Simulation summary

According to harmonic transition-state theory on RPBE//rev-vdW-DF2, the reaction Rh(EtCp)(cod)* → Rh(cyclo[C(CHCH3)CHCHCHCH])(cod)* + H* on Rh(211) precovered with 1.1 (EtCp) per nm² (1.78 nm² cell, cod: 1,5-cyclooctadiene) (remark: an adsorbate's ring lies on the surface, and has nearly left its metal; may be too fast, as any rise to the separated fragments isn't counted; the reactant is unbound in this method, so this means little) has a log10(k_f/s⁻¹) at 200 °C of -7.6, a log10(k_f/s⁻¹) at 300 °C of -4.2 and a log10(k_f/s⁻¹) at 400 °C of -1.8.
At the harmonic transition-state theory on rev-vdW-DF2 level, the dissociation of adsorbed SiH2OH into adsorbed SiHOH and H on Mo/Si-terminated tetragonal MoSi2(110) (remark: this method missed its lab check on barriers) shows a log10(k_f/s⁻¹) at 200 °C of 5.5, a log10(k_f/s⁻¹) at 300 °C of 6.9, a log10(k_f/s⁻¹) at 400 °C of 7.9 and a log10 of the reverse rate coefficient in s⁻¹ per surface site at 300 °C, for unit coverages of the reacting species of 4.9.
At the harmonic transition-state theory on RPBE//rev-vdW-DF2 level, the elementary step CH3C* → CH3* + C* on CoSi2(110) with mixed Co/Si termination shows a log10(k_f/s⁻¹) at 200 °C of -8.7, a log10(k_f/s⁻¹) at 300 °C of -4.9, a log10(k_f/s⁻¹) at 400 °C of -2.2 and a log10 of the reverse rate coefficient in s⁻¹ per surface site at 300 °C, for unit coverages of the reacting species of 2.2.
According to harmonic transition-state theory on r²SCAN+rVV10//rev-vdW-DF2, the reaction CH3CH(CH3)OH* → CH3CH(CH3)O* + H* on Mo(110) precovered with 2.3 acac per nm² (1.75 nm² cell, acac: acetylacetonate) (remark: the same calculation in rev-vdW-DF2 missed its lab check on clean surfaces' barriers; the layer has a lower arrangement that the search missed; may be too fast, as any rise to the separated fragments isn't counted) has a log10(k_f/s⁻¹) at 200 °C of 11.9, a log10(k_f/s⁻¹) at 300 °C of 12.1 and a log10(k_f/s⁻¹) at 400 °C of 12.3.
According to harmonic transition-state theory on RPBE//rev-vdW-DF2, the elementary step CHCHCCHO* + * → CHCHCCO* + H* on Ir(100) has a log10(k_f/s⁻¹) at 200 °C of 10.8, a log10(k_f/s⁻¹) at 300 °C of 11.5, a log10(k_f/s⁻¹) at 400 °C of 11.9 and a log10 of the reverse rate coefficient in s⁻¹ per surface site at 300 °C, for unit coverages of the reacting species of 8.0.
According to harmonic transition-state theory on r²SCAN+rVV10//rev-vdW-DF2, the dissociation of adsorbed CHNH into adsorbed CNH and H on the Al/Ru-terminated RuAl(110) surface (remark: the same calculation in rev-vdW-DF2 missed its lab check on barriers; the slab's lower magnetic state isn't used) has a log10(k_f/s⁻¹) at 200 °C of 8.1, a log10(k_f/s⁻¹) at 300 °C of 9.2, a log10(k_f/s⁻¹) at 400 °C of 10.1 and a log10 of the reverse rate coefficient in s⁻¹ per surface site at 300 °C, for unit coverages of the reacting species of 6.0.
At the harmonic transition-state theory on r²SCAN+rVV10//rev-vdW-DF2 level, N2O* dissociation to N2* + O* on CH2CHCH2/Ru(0001) with 2.9 CH2CHCH2 species/nm² (supercell area of 1.02 nm²) (remark: the same calculation in rev-vdW-DF2 missed its lab check on clean surfaces' barriers) shows a log10(k_f/s⁻¹) at 200 °C of 11.4, a log10(k_f/s⁻¹) at 300 °C of 11.7, a log10(k_f/s⁻¹) at 400 °C of 12.0, a log10 of the reverse rate coefficient in s⁻¹ per surface site at 300 °C, for unit coverages of the reacting species of -12.1 and a common logarithm of the reaction probability per surface collision from the gas phase at 300 °C, layer blocking not included of 0.0.
According to harmonic transition-state theory on RPBE//rev-vdW-DF2, the reaction Al(N(CH3)2)2(iPr-amd)* → Al(N(CH3)2)(iPr-amd)* + N(CH3)2* on Al-terminated NiAl(100) (iPr-amd: N,N'-diisopropylacetamidinate) has a log10(k_f/s⁻¹) at 200 °C of 13.0, a log10(k_f/s⁻¹) at 300 °C of 13.1, a log10(k_f/s⁻¹) at 400 °C of 13.1, a log10 of the reverse rate coefficient in s⁻¹ per surface site at 300 °C, for unit coverages of the reacting species of 3.7 and a log10 of the reactive sticking probability at 300 °C of -11.3.
According to harmonic transition-state theory on rev-vdW-DF2, the reaction Al(CH3CH(CH2)CH3)2(N(CH3)2)* → Al(CH3CH(CH2)CH3)(N(CH3)2)* + CH3CH(CH2)CH3* on Al-terminated D023-ZrAl3(110) (remark: this method missed its lab check on barriers; no saddle was found on the path) has a log10(k_f/s⁻¹) at 200 °C of 11.3, a log10(k_f/s⁻¹) at 300 °C of 11.6, a log10(k_f/s⁻¹) at 400 °C of 11.8, a log10 of the reverse rate coefficient in s⁻¹ per surface site at 300 °C, for unit coverages of the reacting species of 7.0 and a log10 of the reactive sticking probability at 300 °C of 0.0.
According to harmonic transition-state theory on r²SCAN+rVV10//rev-vdW-DF2, the reaction Cu(hfac)(cod)* → Cu(cyclo[CCH2CH2CHCHCH2CH2CH])(hfac)* + H* on Al-terminated θ-CuAl2(001) precovered with 3.8 CH3 per nm² (1.83 nm² cell, cod: 1,5-cyclooctadiene, hfac: hexafluoroacetylacetonate) (remark: the same calculation in rev-vdW-DF2 missed its lab check on clean surfaces' barriers; the surface itself rearranges; a bond is so stretched that an adsorbate may be little more than its pieces; an adsorbed state may be short-lived; it may split as it lands; the search may have missed a lower arrangement of the layer; the barrier may be too low, as DFT didn't follow the whole path; may be too fast, as any rise to the separated fragments isn't counted) has a log10(k_f/s⁻¹) at 200 °C of 0.1, a log10(k_f/s⁻¹) at 300 °C of 2.2 and a log10(k_f/s⁻¹) at 400 °C of 3.7.
According to harmonic transition-state theory on optB88-vdW//rev-vdW-DF2, the reaction HCl* → Cl* + H* on Ni-terminated δ-Ni2Si(100) (axes b < a < c) precovered with 2.9 PF3 per nm² (supercell area of 1.05 nm²) (remark: the same calculation in rev-vdW-DF2 missed its lab check on clean surfaces' barriers) has a log10(k_f/s⁻¹) at 200 °C of 12.4, a log10(k_f/s⁻¹) at 300 °C of 12.5, a log10(k_f/s⁻¹) at 400 °C of 12.6 and a log10 of the reverse rate coefficient in s⁻¹ per surface site at 300 °C, for unit coverages of the reacting species of 4.2.
According to harmonic transition-state theory on RPBE//rev-vdW-DF2, the reaction Si2H6* → SiH3SiH2* + H* on Si-terminated Mo3Si(110) precovered with 7.4 Br per nm² (1.35 nm² cell) (remark: the layer rearranges into a higher form than its reference, and a lower one may exist; the reactant is unbound in this method, so this means little) has a log10(k_f/s⁻¹) at 200 °C of -7.0, a log10(k_f/s⁻¹) at 300 °C of -3.9 and a log10(k_f/s⁻¹) at 400 °C of -1.7.
According to harmonic transition-state theory on rev-vdW-DF2, the dissociation of adsorbed CH3NH2 into adsorbed CH2NH2 and H on the Si/Ti-terminated Ti5Si3(0001) surface (remark: this method missed its lab check on barriers; the program warned about an electronic state) has a log10(k_f/s⁻¹) at 200 °C of 8.4, a log10(k_f/s⁻¹) at 300 °C of 9.1, a log10(k_f/s⁻¹) at 400 °C of 9.6, a log10 of the reverse rate coefficient in s⁻¹ per surface site at 300 °C, for unit coverages of the reacting species of -6.4 and a log10 of the reactive sticking probability at 300 °C of 0.0.
At the harmonic transition-state theory on r²SCAN+rVV10//rev-vdW-DF2 level, Al(C2H5)3Cl* + NiCl* -> Al(C2H5)2Cl* + Ni(C2H5)Cl* on Al-terminated Ni2Al3 (10-11) (remark: the same calculation in rev-vdW-DF2 missed its lab check on barriers) shows a log10(k_f/s⁻¹) at 200 °C, per site at unit coverages of 0.3, a log10(k_f/s⁻¹) at 300 °C, per site at unit coverages of 2.4, a log10(k_f/s⁻¹) at 400 °C, per site at unit coverages of 3.8 and a log10 of the reverse rate coefficient in s⁻¹ per surface site at 300 °C, for unit coverages of the reacting species of -1.8.
According to harmonic transition-state theory on r²SCAN+rVV10//rev-vdW-DF2, the reaction Al(CH3CH(CH2)CH3)(acac)* → Al(acac)* + CH3CH(CH2)CH3* on Al/Cu-terminated η2-CuAl(001) (axes b < c < a) (acac: acetylacetonate) (remark: the same calculation in rev-vdW-DF2 missed its lab check on barriers; the barrier may be too low, as DFT didn't follow the whole path; a much lower path may exist) has a log10(k_f/s⁻¹) at 200 °C of -5.7, a log10(k_f/s⁻¹) at 300 °C of -2.2, a log10(k_f/s⁻¹) at 400 °C of 0.2 and a log10 of the reverse rate coefficient in s⁻¹ per surface site at 300 °C, for unit coverages of the reacting species of 3.6.
According to harmonic transition-state theory on rev-vdW-DF2, SiH2(CH3)2(a) → SiH2CH3(a) + CH3(a) on the tungsten (110) surface (remark: this method missed its lab check on barriers; it probably has a faster way to split) has a log10(k_f/s⁻¹) at 200 °C of 8.6, a log10(k_f/s⁻¹) at 300 °C of 9.4, a log10(k_f/s⁻¹) at 400 °C of 9.9, a log10 of the reverse rate coefficient in s⁻¹ per surface site at 300 °C, for unit coverages of the reacting species of 3.8 and a log10 of the reactive sticking probability at 300 °C of 0.0.